At the HSE06+D3(BJ)//r2SCAN+rVV10 level, a 2-atom In cluster on Si(111), with one CH3 on each top Si atom (lowest form found, unreacted with the surface) (remark: the same calculation in r2SCAN+rVV10 missed its lab check) shows a binding energy per atom against isolated adatoms (positive if bound) of 0.61 eV, an energy to detach one atom as an isolated adatom of 1.23 eV and a binding energy per atom against free atoms (positive if bound) of 1.00 eV.